Simulation summary

1. UAsS (space group P4/nmm): TM average DOS within approximately ±0.2 eV of the Fermi level 1.375 states/eV per atom, DOS spin polarization near EF 78.55 %, maximum local spin moment 2.203 μB [measured: ordered moment = 1.2 μB (ZrSiS type, for U)]
2. Au3Cu2 (space group C2/m): r2SCAN+SOC average DOS within approximately ±0.2 eV of the Fermi level 0.278 states/eV per atom
3. CaIn2Pd4, (100) film, about 8 Å thick (on the ordered crystal's own axes), with Tl for the outermost In: EV93 (remark: doubtful) average DOS within approximately ±0.2 eV of the Fermi level 0.458 states/eV per atom
4. Ga3MgPt (space group #107), (100)-oriented surface, 3.8 Å film: WC average DOS within approximately ±0.2 eV of the Fermi level 0.461 states/eV per atom
5. CaPtGa (space group P-6m2), (11-20) surface, 4.3 Å film: r2SCAN+SOC (remark: doubtful) average DOS within approximately ±0.2 eV of the Fermi level 0.532 states/eV per atom
6. AlAs2Zr6, (10-10) film, about 13 Å thick (on the ordered crystal's own axes), with Hf for the outermost Zr: r2SCAN meta-GGA average DOS within approximately ±0.2 eV of the Fermi level 0.872 states/eV per atom
7. RhPt2Al4 (space group R-3m), (0001) surface, 13.7 Å film: DFT (PBEsol) average DOS within approximately ±0.2 eV of the Fermi level 0.129 states/eV per atom
8. Y2AgSe (space group Cmcm): r2SCAN meta-GGA average DOS within approximately ±0.2 eV of the Fermi level 0.521 states/eV per atom
9. HfNb2Mo (space group P4/mmm): DFT (PBEsol) average DOS within approximately ±0.2 eV of the Fermi level 1.197 states/eV per atom, average Fermi velocity 4.267 10⁵ m/s, polycrystalline shear modulus in the Voigt-Reuss-Hill approximation 52.13 GPa, Young's modulus (Voigt–Reuss–Hill average) 141.9 GPa, elastic modulus C11 291.9 GPa, elastic modulus C12 114.2 GPa
10. Ga2Rh2Sr (space group #129), (100)-oriented surface, 8.7 Å film: r2SCAN+SOC (remark: doubtful) average DOS within approximately ±0.2 eV of the Fermi level 0.389 states/eV per atom
11. CuInSn (space group #131), (101)-oriented surface, 7.3 Å film: vdW-DF-cx average DOS within approximately ±0.2 eV of the Fermi level 0.392 states/eV per atom
12. Al4CoCuRu2, (110) film, about 8 Å thick, with Ag for the outermost Al: r2SCAN meta-GGA average DOS within approximately ±0.2 eV of the Fermi level 0.541 states/eV per atom, DOS spin polarization near EF -11.74 %, maximum local spin moment 1.959 μB
13. Hf2MnRh (space group Fm-3m), (110) surface, 4.5 Å film: EV93 average DOS within approximately ±0.2 eV of the Fermi level 1.152 states/eV per atom, DOS spin polarization near EF -46.15 %, maximum local spin moment 2.311 μB
14. Ti3MoRh (space group Cmcm), (001) surface, 6.6 Å film: DFT (PBEsol) average DOS within approximately ±0.2 eV of the Fermi level 0.892 states/eV per atom
15. Co4CuNi (space group #156), (11-20)-oriented surface, 6.1 Å film: HSE06 hybrid DFT (remark: doubtful: the run may have ended in a false, metastable or unconverged electronic or spin state) average DOS within approximately ±0.2 eV of the Fermi level 0.195 states/eV per atom, DOS spin polarization near EF 30.74 %, maximum local spin moment 2.106 μB
16. Hf2Ni (space group #140), (101)-oriented surface, 10.0 Å film: TM average DOS within approximately ±0.2 eV of the Fermi level 1.061 states/eV per atom
17. Ag6Au2Sb, (010) film, about 13 Å thick (on the ordered crystal's own axes), with Hg for the outermost Ag: HSE06 hybrid DFT average DOS within approximately ±0.2 eV of the Fermi level 0.292 states/eV per atom
18. CuGe2SrZn, (100) film, about 9 Å thick (on the ordered crystal's own axes), with Ag for the outermost Zn: HSE06 hybrid DFT average DOS within approximately ±0.2 eV of the Fermi level 0.417 states/eV per atom
19. MoNbS8W2 (space group #6), sheet, 2 layers: r2SCAN+D3(BJ) average DOS within approximately ±0.2 eV of the Fermi level 0.280 states/eV per atom
20. BrClCuO2Sr2 (space group #107), (100)-oriented surface, 9.8 Å film: r2SCAN meta-GGA average DOS within approximately ±0.2 eV of the Fermi level 0.250 states/eV per atom
21. CoGaRuV (space group #216): r2SCAN meta-GGA average DOS within approximately ±0.2 eV of the Fermi level 0.580 states/eV per atom, average Fermi velocity 2.459 10⁵ m/s, DOS spin polarization near EF 91.65 %, maximum local spin moment 1.150 μB
22. Co3Ti2Y (space group #123), (110)-oriented surface, 8.4 Å film: vdW-DF-C09 average DOS within approximately ±0.2 eV of the Fermi level 0.936 states/eV per atom
23. AgAu2BaGa (space group #119), (100)-oriented surface, 8.9 Å film: DFT (PBEsol) (remark: doubtful) average DOS within approximately ±0.2 eV of the Fermi level 0.445 states/eV per atom
24. hafnium diantimonide (HfSb2) (space group #140), (101)-oriented surface, 11.3 Å film: DFT (PBEsol) average DOS within approximately ±0.2 eV of the Fermi level 0.549 states/eV per atom
25. Ag2InMg8 (space group #44), (010)-oriented surface, 21.3 Å film: DFT (PBEsol) average DOS within approximately ±0.2 eV of the Fermi level 0.385 states/eV per atom
26. GaSc2Sn3, (001) film, about 8 Å thick (on the ordered crystal's own axes), with Al for the outermost Sn: DFT (PBEsol) (remark: doubtful) average DOS within approximately ±0.2 eV of the Fermi level 1.125 states/eV per atom
27. BaHg2 (space group #74), (110)-oriented surface, 10.8 Å film: BEEF-vdW average DOS within approximately ±0.2 eV of the Fermi level 0.798 states/eV per atom
28. Si10Ta2W3 (space group #12), (001)-oriented surface, 10.2 Å film: DFT (PBEsol) average DOS within approximately ±0.2 eV of the Fermi level 0.409 states/eV per atom
29. BaAl2Ge2 (space group I4/mmm), (101) surface, 12.1 Å film: r2SCAN meta-GGA average DOS within approximately ±0.2 eV of the Fermi level 0.252 states/eV per atom
30. Ba2IrO3 (space group #71), (010)-oriented surface, 8.0 Å film: r2SCAN+D3(BJ) average DOS within approximately ±0.2 eV of the Fermi level 0.414 states/eV per atom
31. CN3Zr4 (space group #123), (110)-oriented surface, 9.2 Å film: HSEsol average DOS within approximately ±0.2 eV of the Fermi level 0.213 states/eV per atom
32. C5Hf4V, (001) film, about 11 Å thick ({100} on the underlying cubic axes), with Si for the outermost C: DFT (PBEsol) (remark: doubtful) average DOS within approximately ±0.2 eV of the Fermi level 0.473 states/eV per atom